Computed values

Calculations on tetragonal Co2 Ni1 Ta1 (P4/mmm) with MACE-MPA-0 (machine-learned potential) yield an elastic constant C44 of 159.8 GPa, a polycrystalline Poisson's ratio ν (Hill average) of 0.278, a longitudinal wave velocity of the polycrystalline aggregate of 5.953 km/s, a polycrystalline transverse sound velocity of 3.301 km/s and a Debye temperature from elastic constants of 475.0 K.

Calculations on cubic Cu1 La1 Pd1 Y1 (F-43m) with HSE yield an elastic constant C44 of 16.58 GPa, a polycrystalline Poisson's ratio ν (Hill average) of 0.362, a longitudinal wave velocity of the polycrystalline aggregate of 3.706 km/s, a polycrystalline transverse sound velocity of 1.726 km/s and a Debye temperature from elastic constants of 202.6 K.

With PET-MAD-S 1.6 (machine-learned potential), we obtain for SrAg4P2 (R-3m) an elastic constant C44 of 19.23 GPa, a polycrystalline Poisson's ratio ν (Hill average) of 0.348, a longitudinal wave velocity of the polycrystalline aggregate of 3.679 km/s, a polycrystalline transverse sound velocity of 1.775 km/s and a Debye temperature from elastic constants of 218.5 K.

Calculations on tetragonal N2 Ru1 Sr2 (I4/mmm) with PET-MAD-S 1.6 (machine-learned potential) yield an elastic constant C44 of 29.25 GPa, a polycrystalline Poisson's ratio ν (Hill average) of 0.321, a longitudinal wave velocity of the polycrystalline aggregate of 4.420 km/s, a polycrystalline transverse sound velocity of 2.271 km/s and a Debye temperature from elastic constants of 282.8 K.

Calculations on IrCu2Al3 (P-3m1) with PET-MAD-S 1.6 (machine-learned potential) yield an elastic constant C44 of 52.13 GPa, a polycrystalline Poisson's ratio ν (Hill average) of 0.310, a longitudinal wave velocity of the polycrystalline aggregate of 5.228 km/s, a polycrystalline transverse sound velocity of 2.743 km/s and a Debye temperature from elastic constants of 387.6 K.

Calculations on hexagonal Cd3 Ti4 (P6/mmm) with SevenNet-0 (machine-learned potential) yield an elastic constant C44 of 23.77 GPa, a polycrystalline Poisson's ratio ν (Hill average) of 0.352, a longitudinal wave velocity of the polycrystalline aggregate of 4.744 km/s, a polycrystalline transverse sound velocity of 2.267 km/s and a Debye temperature from elastic constants of 285.5 K.

With PET-OMat-S (machine-learned potential), we obtain for tetragonal Ag1 Ba4 Zn1 (P4/mmm) an elastic constant C44 of 6.20 GPa, a polycrystalline Poisson's ratio ν (Hill average) of 0.257, a longitudinal wave velocity of the polycrystalline aggregate of 2.233 km/s, a polycrystalline transverse sound velocity of 1.277 km/s and a Debye temperature from elastic constants of 119.5 K.

With PET-OMAD-S (machine-learned potential), we obtain for rhombohedral Ge8 Pb3 Si5 (R3m) an elastic constant C44 of 18.35 GPa, a polycrystalline Poisson's ratio ν (Hill average) of 0.320, a longitudinal wave velocity of the polycrystalline aggregate of 3.946 km/s, a polycrystalline transverse sound velocity of 2.030 km/s and a Debye temperature from elastic constants of 232.3 K.

Calculations on LiMg2AlSe4 (I-4) with PET-MAD-S 1.6 (machine-learned potential) yield an elastic constant C44 of 26.27 GPa, a polycrystalline Poisson's ratio ν (Hill average) of 0.308, a longitudinal wave velocity of the polycrystalline aggregate of 4.572 km/s, a polycrystalline transverse sound velocity of 2.409 km/s and a Debye temperature from elastic constants of 275.6 K.

With MACE-MPA-0 (machine-learned potential), we obtain for ZrHfNi2Ge4 (P4mm) an elastic constant C44 of 91.01 GPa, a polycrystalline Poisson's ratio ν (Hill average) of 0.254, a longitudinal wave velocity of the polycrystalline aggregate of 4.981 km/s, a polycrystalline transverse sound velocity of 2.862 km/s and a Debye temperature from elastic constants of 373.7 K.

With MACE-MPA-0 (machine-learned potential), we obtain for hexagonal P1 Rb3 (P6_3/mmc) an elastic constant C44 of 5.04 GPa, a polycrystalline Poisson's ratio ν (Hill average) of 0.298, a longitudinal wave velocity of the polycrystalline aggregate of 2.766 km/s, a polycrystalline transverse sound velocity of 1.483 km/s and a Debye temperature from elastic constants of 143.0 K.

Calculations on Sc2IrGa (Fm-3m) with r²SCAN yield an elastic constant C44 of 66.87 GPa, a polycrystalline Poisson's ratio ν (Hill average) of 0.322, a longitudinal wave velocity of the polycrystalline aggregate of 4.892 km/s, a polycrystalline transverse sound velocity of 2.508 km/s and a Debye temperature from elastic constants of 321.4 K.

With GFN1-xTB (tight binding), we obtain for tetragonal Al2 As2 In1 P1 (I-4m2) an elastic constant C44 of 14.28 GPa, a polycrystalline Poisson's ratio ν (Hill average) of 0.378, a Vickers hardness (empirical model) of 2.608 GPa, a longitudinal wave velocity of the polycrystalline aggregate of 4.594 km/s, a polycrystalline transverse sound velocity of 2.038 km/s and a Debye temperature from elastic constants of 239.8 K.

With SevenNet-0 (machine-learned potential), we obtain for rhombohedral ordered CGe0.5Si3.5 (R3m) an elastic constant C44 of 39.94 GPa, a polycrystalline Poisson's ratio ν (Hill average) of 0.319, a Vickers hardness (empirical model) of 5.896 GPa, a longitudinal wave velocity of the polycrystalline aggregate of 6.888 km/s, a polycrystalline transverse sound velocity of 3.552 km/s and a Debye temperature from elastic constants of 472.5 K.

Calculations on trigonal Al1 O6 Sc3 (P-3m1) with SevenNet-l3i5 (machine-learned potential) yield an elastic constant C44 of 67.32 GPa, a polycrystalline Poisson's ratio ν (Hill average) of 0.391, a longitudinal wave velocity of the polycrystalline aggregate of 7.598 km/s, a polycrystalline transverse sound velocity of 3.220 km/s and a Debye temperature from elastic constants of 474.1 K.

With MACE-MPA-0 (machine-learned potential), we obtain for rhombohedral Ca1 In2 O6 Sn1 (R3) an elastic constant C44 of 56.80 GPa, a polycrystalline Poisson's ratio ν (Hill average) of 0.313, a longitudinal wave velocity of the polycrystalline aggregate of 5.964 km/s, a polycrystalline transverse sound velocity of 3.113 km/s and a Debye temperature from elastic constants of 435.5 K.

With PET-OMat-S (machine-learned potential), we obtain for Hf3PdAg2 (P4/mmm) (remark: doubtful: it relaxed to a cell whose proportions differ from the given one's by over 8%) an elastic constant C44 of 44.71 GPa, a polycrystalline Poisson's ratio ν (Hill average) of 0.410, a longitudinal wave velocity of the polycrystalline aggregate of 3.564 km/s, a polycrystalline transverse sound velocity of 1.391 km/s and a Debye temperature from elastic constants of 174.9 K.

With PET-OMAD-S (machine-learned potential), we obtain for tetragonal Ag4 Mg2 Sr1 (I4/mmm) an elastic constant C44 of 20.47 GPa, a polycrystalline Poisson's ratio ν (Hill average) of 0.306, a longitudinal wave velocity of the polycrystalline aggregate of 3.674 km/s, a polycrystalline transverse sound velocity of 1.944 km/s and a Debye temperature from elastic constants of 236.0 K.

With MACE-MPA-0 (machine-learned potential), we obtain for TaNi6In (P4/mmm) an elastic constant C44 of 110.5 GPa, a polycrystalline Poisson's ratio ν (Hill average) of 0.282, a longitudinal wave velocity of the polycrystalline aggregate of 5.320 km/s, a polycrystalline transverse sound velocity of 2.932 km/s and a Debye temperature from elastic constants of 417.1 K.

With PET-OMat-S (machine-learned potential), we obtain for tetragonal Cu2 Ge4 Ti1 W1 (P4mm) an elastic constant C44 of 70.36 GPa, a polycrystalline Poisson's ratio ν (Hill average) of 0.318, a longitudinal wave velocity of the polycrystalline aggregate of 4.695 km/s, a polycrystalline transverse sound velocity of 2.424 km/s and a Debye temperature from elastic constants of 327.8 K.

Calculations on trigonal Cd2 Hg1 Te6 Zn3 (P3m1) with Stillinger-Weber (force field) yield an elastic constant C44 of 15.64 GPa, a polycrystalline Poisson's ratio ν (Hill average) of 0.324, a longitudinal wave velocity of the polycrystalline aggregate of 3.458 km/s, a polycrystalline transverse sound velocity of 1.765 km/s and a Debye temperature from elastic constants of 187.5 K.

Calculations on tetragonal Ge1 O4 Zr1 (I4_1/amd) with rigid-ion Morse (force field) yield an elastic constant C44 of 46.72 GPa, an ω_max(Γ) of the simulation cell of 1042 cm⁻¹, a polycrystalline Poisson's ratio ν (Hill average) of 0.358, a longitudinal wave velocity of the polycrystalline aggregate of 7.878 km/s, a polycrystalline transverse sound velocity of 3.706 km/s and a Debye temperature from elastic constants of 545.3 K.

Calculations on tetragonal Be1 Mg3 Se4 (I-42m) with PET-MAD-S 1.6 (machine-learned potential) yield an elastic constant C44 of 32.89 GPa, a polycrystalline Poisson's ratio ν (Hill average) of 0.308, a longitudinal wave velocity of the polycrystalline aggregate of 4.939 km/s, a polycrystalline transverse sound velocity of 2.600 km/s and a Debye temperature from elastic constants of 301.1 K.

Calculations on trigonal Al3 Ga2 In1 Sb6 (P3m1) with GGA-PBEsol yield an elastic constant C44 of 21.61 GPa, a polycrystalline Poisson's ratio ν (Hill average) of 0.276, a Vickers hardness (empirical model) of 4.018 GPa, a longitudinal wave velocity of the polycrystalline aggregate of 4.168 km/s, a polycrystalline transverse sound velocity of 2.320 km/s and a Debye temperature from elastic constants of 248.0 K.